Calculated properties

glassy InGaZnO4, Ga atom (bonded to 5 O; 3.83 Å from the defect) at an O vacancy (charge +2; the missing O was bonded to 1 In and 3 Zn; nearest metals Zn at 2.0 Å, Zn at 2.1 Å, In at 2.3 Å, Zn at 2.6 Å and In at 3.2 Å) | DFT-r2SCAN (remark: such values missed their lab check; a learned potential made the glass) | ⁷¹Ga NMR quadrupolar coupling parameter C_Q -20.1 MHz | quadrupole asymmetry parameter η 0.50
Si (001) (2×1 phase, H-capped elsewhere), band of the antisymmetric Si-H stretch of SiH3 bonded to Ge (2 modes per cell) at the reacting site after the step SiH3CH3(g) → SiH3* + CH3* (at neighbouring atoms of two dimers in one row (bare Ge and bare Ge)), in-plane cell area of 2.4 nm² | r2SCAN+rVV10 (remark: not checked against measurements; this method's intensities are noisy on Si and Ge, and weak ones by twofold or more; the product may have lower forms) | out-of-plane IR intensity per cell 11 km/mol